Simulation summary

According to rev-vdW-DF2, the reaction cyclo[C(CH2CH3)(Si)CHCHCHCH]* → (EtCp)* + Si* on Si-terminated NiSi2(111) has a C-Si bond length in the transition state (breaking bond) of 2.19 angstrom, a modulus of the imaginary harmonic frequency of the transition structure on a rigid slab of 133 cm⁻¹, a net charge on the adsorbate at the saddle point (Bader partitioning) of -0.27 e and a ZPE correction to the forward barrier of -0.05 eV.
At the rev-vdW-DF2 level, *SiH2CH2CHCH2 → *CH2CHCH2 + *SiH2 on the Si-terminated (111) facet of CoSi2 shows a C-Si bond length in the transition state (breaking bond) of 2.48 angstrom, a modulus of the imaginary harmonic frequency of the transition structure on a rigid slab of 156 cm⁻¹, a net charge on the adsorbate at the saddle point (Bader partitioning) of -0.25 e and a ZPE correction to the forward barrier of -0.01 eV.
At the rev-vdW-DF2 level, SiH3CH2CHCH2 dissociation into CH2CHCH2 and SiH3 on the Si-terminated (011) surface of PtSi (lattice axes b < a < c) shows a C-Si bond length in the transition state (breaking bond) of 2.11 angstrom, a modulus of the imaginary harmonic frequency of the transition structure on a rigid slab of 176 cm⁻¹, a net charge on the adsorbate at the saddle point (Bader partitioning) of -0.19 e and a ZPE correction to the forward barrier of -0.05 eV.
According to rev-vdW-DF2, the reaction SiCH3* + H* → CH4* + Si* on Si-terminated hexagonal MoSi2(10-11) has a C-Si bond length in the transition state (breaking bond) of 2.20 angstrom, a C-H bond length in the transition state (forming bond) of 1.39 angstrom, a modulus of the imaginary harmonic frequency of the transition structure on a rigid slab of 1329 cm⁻¹, a net charge on the adsorbate at the saddle point (Bader partitioning) of 0.07 e and a ZPE correction to the forward barrier of -0.07 eV.
At the rev-vdW-DF2 level, the reaction cyclo[C(CH2CH3)(Si)CHCHCHCH]* → (EtCp)* + Si* on Ni/Si-terminated NiSi(111) shows a C-Si bond length in the transition state (breaking bond) of 2.33 angstrom, a modulus of the imaginary harmonic frequency of the transition structure on a rigid slab of 177 cm⁻¹, a net charge on the adsorbate at the saddle point (Bader partitioning) of -0.45 e and a ZPE correction to the forward barrier of -0.04 eV.
At the rev-vdW-DF2 level, decomposition of adsorbed SiF3CH3 to adsorbed CH3 and adsorbed SiF3 on the Ru(0001) surface shows a C-Si bond length in the transition state (breaking bond) of 2.00 angstrom, a modulus of the imaginary harmonic frequency of the transition structure on a rigid slab of 150 cm⁻¹, a net charge on the adsorbate at the saddle point (Bader partitioning) of -0.26 e and a ZPE correction to the forward barrier of -0.06 eV.
At the rev-vdW-DF2 level, the reaction SiH2CH3* → CH3* + SiH2* on Si-terminated C49-TiSi2(021) (axes a < c < b) shows a C-Si bond length in the transition state (breaking bond) of 2.15 angstrom, a modulus of the imaginary harmonic frequency of the transition structure on a rigid slab of 240 cm⁻¹, a net charge on the adsorbate at the saddle point (Bader partitioning) of -0.51 e and a ZPE correction to the forward barrier of -0.06 eV.
According to rev-vdW-DF2, the reaction SiF3CH3* → CH3* + SiF3* on Si-terminated MnP-type RhSi(011) (axes b < a < c) has a C-Si bond length in the transition state (breaking bond) of 2.08 angstrom, a modulus of the imaginary harmonic frequency of the transition structure on a rigid slab of 176 cm⁻¹, a net charge on the adsorbate at the saddle point (Bader partitioning) of -0.28 e and a ZPE correction to the forward barrier of -0.04 eV.
At the rev-vdW-DF2 level, the reaction cyclo[C(CH2CH3)(SiH3)CHCHCHCH]* → (EtCp)* + SiH3* on Si-terminated IrSi(011) (axes b < a < c) (remark: a much lower path may exist; it probably has a faster way to split; further bonds break past the saddle) shows a C-Si bond length in the transition state (breaking bond) of 1.95 angstrom, a modulus of the imaginary harmonic frequency of the transition structure on a rigid slab of 132 cm⁻¹, a net charge on the adsorbate at the saddle point (Bader partitioning) of -0.06 e and a ZPE correction to the forward barrier of -0.01 eV.
At the rev-vdW-DF2 level, decomposition of adsorbed SiFCH3 to adsorbed CH3 and adsorbed SiF on the Mo(110) surface shows a C-Si bond length in the transition state (breaking bond) of 2.18 angstrom, a modulus of the imaginary harmonic frequency of the transition structure on a rigid slab of 230 cm⁻¹, a net charge on the adsorbate at the saddle point (Bader partitioning) of -0.48 e and a ZPE correction to the forward barrier of -0.04 eV.